Simulation summary

According to rev-vdW-DF2//r2SCAN+rVV10, the reaction N2H4(g) + H* → N2H3* + H2(g) (exchange with a surface group; the molecule's H atom bonds to the surface group's H atom, and the rest of the molecule stays on the surface) at a surface Al atom on otherwise clean AlN(10-10) (1.23 nm² cell) (remark: not checked against measurements; a higher saddle may lie on the way; the barrier may be largely the molecule's release from another site; the saddle covers only a later part of the step; the saddle covers only part of the step; the saddle may be that of another motion) has a ΔE‡_rev (adsorbed products → TS) of 0.04 eV.

According to HSE06-D3(BJ)//r2SCAN+rVV10, the reaction Hf-N-H* + TiCl4 → Hf-N-TiCl3* + HCl (next cycle's ligand exchange; following N-H* + HfCl4 → N-HfCl3* + HCl and then N-HfCl3* + NH3 → N-HfCl2(NH2)* + HCl and then N-HfCl2(NH2)* + NH3 → N-HfCl(NH2)2* + HCl and then N-HfCl(NH2)2* + NH3 → N-Hf(NH2)3* + HCl; the grafted Hf is bonded to one N and two NH2 of the surface) on NH$_2$/NH-terminated β-Si$_3$N$_4$(0001) (6.0 NH$_2$ nm⁻², 6.0 NH nm⁻²) (1.50 nm² simulation cell) (remark: r2SCAN+rVV10 missed its lab check on barriers; a higher saddle may lie on the way; a lower path may exist; the saddle covers only a later part of the step; the saddle covers only part of the step; the saddle may be that of another motion) has a ΔE‡_rev (adsorbed products) of 0.87 eV.

At the ωB97M-V//r2SCAN+rVV10 with a CCSD(T) cluster correction level, the reaction O-H* + SiH3(NiPr2) → O-SiH3* + HNiPr2 (first ligand exchange) on OH-terminated 4H-SiC(0001) (one OH per surface Si) (0.98 nm² simulation cell) (remark: r2SCAN+rVV10 missed its lab check on barriers; a higher saddle may lie on the way; a lower path may exist; on the hexagonally stacked one of this polytype's two terraces; the by-product is still bonded) shows a ΔE‡_rev (adsorbed products) of 0.46 eV.

According to RPBE//r2SCAN+rVV10, the etch step HBr(g) → Br (on 1 Ti) + H (on 1 O), with the surface's Ti-F formed (HBr splitting its H-Br bond, starting over Ti and O) on fluorinated anatase TiO$_2$(001) with 4.7 terminal F per nm² (in-plane supercell area: 1.28 nm2) (remark: not checked against measurements; a higher saddle may lie on the way; the saddle covers only a later part of the step; the saddle covers only part of the step) has a reverse barrier of 0.58 eV.

According to RPBE//r2SCAN+rVV10, the ligand transfer F* + Sn(acac)2 → acac* + SnF(acac), which hands acac to the added Zn atom (originally bonded to 5 F) on ZnF$_2$(110) with a single extra ZnF$_2$ formula unit (in-plane supercell area: 1.65 nm2) (remark: r2SCAN+rVV10 missed its lab check on barriers; a higher saddle may lie on the way; a lower path may exist; the saddle covers only a later part of the step; the saddle covers only part of the step) has an activation energy of the reverse reaction, measured from an intermediate of 0.71 eV.

According to hybrid DFT (HSE06), a regular Zr-O bond near the interface of amorphous ZrO2 on amorphous Al2O3 (1.3 Å into the amorphous ZrO2 from interface 1, total charge 0, reaction: Zr-O + H2 → Zr-H + H-O) (remark: one path at one site in one model; an end point may not be fully relaxed; more than one step, with one saddle converged; the path dips below its end; not checked against measurements) has a reverse barrier of 0.87 eV.

At the r2SCAN+rVV10 level, the reaction GaMe3 → GaMe2* + Me* (dissociative adsorption) on bare α-quartz SiO2(0001), closed by siloxane bridges (1.44 nm² cell) (remark: this method missed its lab check on barriers; another bond may react more easily; may be largely strain) shows a reverse barrier of 0.24 eV.

According to LC-ωPBE, an O vacancy near the interface of amorphous SiO$_2$ on monolayer MoS$_2$ (4.5 Å into the amorphous SiO2 from interface 1, total charge 0, reaction: Si-Si + a free H atom → Si• + H-Si, or a bridge of H) (remark: one path at one site in one model; may include a change elsewhere in the stack; not checked against measurements) has a reverse barrier of 0.80 eV.

According to hybrid DFT (HSE06), an In dangling bond (backed by two P and one O) near the interface of HfO2 on In-terminated InP(001) (0.9 Å into the InP from interface 2, the lower cation-terminated (001) face of InP against HfO2, total charge 0, reaction: In-H → bare In + H in a nearby bond) (remark: one path at one site in one model; the atom ends bonded to another, not bare; the bonds that change differ from those named; the products have a lower arrangement; not checked against measurements) has a reverse barrier of 0.88 eV and an energy difference between final and initial states, E$_f$ − E$_i$ of 0.97 eV.

According to r2SCAN+rVV10, the etch step (*Ge)2(*GeH)Ge(OH) + HCl(g) → (*Ge)(*GeH)GeCl(OH) + *GeH (HCl breaking the Ge-Ge back bond) on Ge(100)-(2×1), with one OH and one H on each dimer, and every OH on the same side of the row (at the Ge that starts bonded to O at 1.80, Ge at 2.44, Ge at 2.45 and Ge at 2.52 Å, whose 2.45 Å bond breaks, 1.28 nm² cell) (remark: this method missed its lab check on barriers; a higher saddle may lie on the way; a lower path may exist; the saddle covers only a later part of the step; the saddle covers only part of the step) has a reverse barrier of 1.60 eV.

At the hybrid DFT (HSE06) level, a Si dangling bond (backed by two Si and one Ge, a model of the Pb1 centre) near the interface of SiO$_2$/Si$_{0.75}$Ge$_{0.25}$(001) strained to Si (1.0 Å into the Si0.75Ge0.25 from interface 1, total charge -1, reaction: Si-H → bare Si + H in a nearby bond) (remark: one path at one site in one model; the products have a lower arrangement; this method missed its lab check) shows a reverse barrier of 0.32 eV.

According to DFT (r2SCAN), an O3≡Si• dangling bond near the SiO$_2$/Si(001) interface (3.1 Å into the amorphous SiO2 from interface 1, total charge 0, reaction: Si• + NH3 → Si-NH2 + H) (remark: one path at one site in one model; the bonds that change differ from those named; the products have a lower arrangement; not checked against measurements) has a reverse barrier of 0.21 eV.

At the HISS level, a silicon dangling bond backed by two Si and one Ge near the interface of HfO$_2$/SiO$_2$ on Si$_{0.75}$Ge$_{0.25}$(001) biaxially strained to Si (0.4 Å into the Si0.75Ge0.25 from interface 1, the upper (001) face of Si0.75Ge0.25 against SiO2, total charge 0, reaction: Si-H + H2O → Si-OH + H2) (remark: one path at one site in one model; the products have a lower arrangement; not checked against measurements) shows a reverse barrier of 1.66 eV.

According to RPBE//r2SCAN+rVV10, the reaction MoO2Cl2 → MoO2Cl* + Cl* (dissociative adsorption) on bare hexagonal La2O3(0001) (1.20 nm² simulation cell) (remark: r2SCAN+rVV10 missed its lab check on barriers; a higher saddle may lie on the way; a lower path may exist; the saddle covers only a later part of the step; the saddle covers only part of the step) has a backward barrier, largest climb from a minimum to a saddle of 0.79 eV.

At the HISS level, an O vacancy defect near the polar-face SiO$_2$/4H-SiC interface, model no. 4 (3.3 Å into the amorphous SiO2 from interface 1, the Si face, (0001), of 4H-SiC against SiO2, total charge 0, reaction: Si-Si + a free H atom → Si• + H-Si, or a bridge of H) (remark: one path at one site in one model; may include a change elsewhere in the stack; not checked against measurements) shows a reverse barrier of 2.52 eV.

According to rev-vdW-DF2//r2SCAN+rVV10, the etch step *AlF2 + *O + HF(g) + HF(g) → *AlF2-F + *O-H + HF(g) (HF splitting its H-F bond over AlF2 and O, with a second HF as the proton's relay) on α-Al$_2$O$_3$(0001) fluorinated to 5.1 terminal F and 5.1 bridging F per nm² (lateral cell size: 1.37 nm²) (remark: not checked against measurements; a barrierless path may exist; a higher saddle may lie on the way; the molecule first splits at other atoms; the product isn't quite the equation's; the saddle covers only a later part of the step; the saddle covers only part of the step) has a reverse activation barrier measured from an intermediate state of 0.27 eV.